Calculated properties

HSE06 gives the cerium indium oxide Ce2InO2 (space group I4/mmm, tetragonal) (remark: the magnetic order is undecided) a largest atomic moment of 0.92 μB and a magnetisation of 0.00 T.
HSE06 predicts that MgFe2O4 (magnesium ferrite) (space group Fd-3m, cubic) has a largest atomic moment of 4.07 μB and a magnetisation of 1.55 T. In the lab, it shows an ordered moment of 3.89 μB (spinel, for Fe, Fe3+ on tetrahedral A site, 14 mol% Mg on A sites, neutron diffraction) and a saturation magnetisation of 0.138 T (spinel, 298 K, depends on heat treatment).